Calculated properties

ordered GeSe0.25S0.75 (P-1), Sn_{Ge} defect, chemically ordered alloy, 2i site, 3 S neighbors, mean bond length 2.44 Å
functional: HSE06
shortest Sn–S bond length, q = 0: 2.63 angstrom
off-center distance of the Sn dopant, charge state 0: 0.16 angstrom